{"formula": "D03 AlCu3", "case": "Ru-on-Al substitution, 1 in 8", "xc": "HSE06", "density of states within about 0.4 eV of the Fermi level [states/eV per atom]": 0.260}
{"formula": "Au3SnTa12", "sg": "Fm-3", "xc": "HSE06", "density of states within about 0.4 eV of the Fermi level [states/eV per atom]": 0.570, "energy of mixing from Ta3Sn and Ta3Au in the Pm-3n structure [meV/atom]": -12.02}
{"formula": "infinite-layer CaCuO2", "case": "W-on-Ca substitution, 12.5% W", "xc": "r2SCAN+SOC", "density of states within about 0.4 eV of the Fermi level [states/eV per atom]": 0.303}
{"formula": "InTiZr2", "sg": "P4/mmm", "case": "neutral Ti vacancy, 32-atom cell", "xc": "r2SCAN+SOC", "density of states within about 0.4 eV of the Fermi level [states/eV per atom]": 1.072}